HSE12s run on PtPd4 (I4/m), (110) surface, 4.3 Å film finished: electronic density of states near the Fermi level (within about 0.2 eV) = 0.901 states/eV per atom
DFT (r2SCAN) run on tetragonal MnN, vanadium dopant on a Mn site, 1-in-16 replacement finished: a-axis lattice constant = 2.969 angstrom, unit-cell parameter c = 4.157 angstrom, mean dopant–neighbour distance over the 6 closest atoms = 2.109 angstrom, volume change per atom = -0.398 %
r2SCAN-L run on γ-Nb5Si3, Pb dopant on a Si site (PbSi), 1-in-12 replacement (remark: doubtful: it includes the strain energy of another functional's geometry) finished: substitution energy = 2.86 eV
hybrid DFT (HSE06) run on CaAgBi (No. 36), neutral Cu interstitial defect (Cu(i)), 24-atom cell, μi = μi(pure element) (remark: doubtful: it includes the strain energy of another functional's geometry) finished: ΔEf = 1.34 eV